Computed values

| Formula | Space group | Case | Functional | Remark | Result |
|---|---|---|---|---|---|
| Cd2Zn3S3Se2 | R3m | (11-20) surface, 8.0 Å film | r2SCAN | - | surface formation energy 0.4 J/m² |
| Au3Ag | P-6m2 | (11-20) surface, 8.6 Å film | r2SCAN | - | surface formation energy 1.0 J/m² |
| tetragonal Ba2VO4 | I4/mmm, No. 139 | - | MACE-MPA-0 (machine-learned potential) | - | volume 16 Å^3/atom |
| α-MgCl2 | - | - | PBEsol+D3 | - | directional harmonic mean hole mass ⟨1/mh*⟩⁻¹ 1.069 m_0 |
| tetragonal Ba2AuInO4 | P4/mmm, No. 123 | Tl_In center, 1 out of 4 | HISS | - | theoretical widest DOS gap near the Fermi level EF 2.872 eV; theoretical gap between the highest occupied and lowest unoccupied levels 2.872 eV |
| rhombohedral Ti7Co6 | R-3m, No. 166 | neutral O_i center, supercell size: 52 atoms, chemical potential limit: Co-rich | BEEF-vdW | doubtful: it includes the strain energy of another functional's geometry | formation enthalpy -2.1 eV |
| Ti2CoNi2Si4 | P3m1 | (11-20) surface, 5.8 Å film | r2SCAN | - | N(E) within ~0.2 eV of EF 0.543 states/eV per atom |
| In4Al3Sb7 | Imm2 | neutral In vacancy (site 1 of 2), 28-atom cell | LDA | - | theoretical gap between the highest occupied and lowest unoccupied levels 0.000 eV |
| tetragonal Fe2CoPtNi2 | P4mm, No. 99 | (110) surface plane, 7.3 Å thick | HISS | - | N(E) within ~0.2 eV of EF 0.185 states/eV per atom; spin polarization near the Fermi level 33.87 %; largest atomic spin magnetic moment 3.358 μ_B |
| monoclinic FePt3Au2 | C2/m, No. 12 | - | SevenNet-l3i5 (machine-learned potential) | - | volume 16 Å^3/atom |
| tetragonal TaRuCu2 | I4/mmm, No. 139 | Co_Ru center, 1 out of 9 | r2SCAN+rVV10 | - | ΔE_sub 0.7 eV |
| monoclinic Ca3YHf2As6 | C2/m, No. 12 | (010) surface plane, 5.9 Å thick | r2SCAN+SOC | - | WF 4.5 eV |